DFT results

Q: What does MACE-MPA-0 (machine-learned potential) give for Hg2 Mn2 S1 Te3 (space group R3m, no. 160)?
A: The bulk modulus is 39 GPa.

Task: estimate the PET-MAD-S 1.6 (machine-learned potential) result for Au1 Ba1 Bi1 Sr1 (space group F-43m, no. 216).
Answer: shear modulus (Hill average) 12.85 GPa, Young's modulus (Hill average) 34.04 GPa, elastic constant C11 66.21 GPa, elastic constant C12 15.31 GPa, elastic constant C44 7.83 GPa and Poisson's ratio (Hill average) 0.324

Task: estimate the rev-vdW-DF2 result for Ga1 Hf2 Zn1 (space group P4/mmm, no. 123) (remark: doubtful: it includes the strain energy of another functional's geometry).
Answer: formation energy -0.31 eV/atom

Q: What does DFT (LDA) give for TaSiTe (space group P4/nmm)?
A: The density of states within about 0.4 eV of the Fermi level is 0.451 states/eV per atom.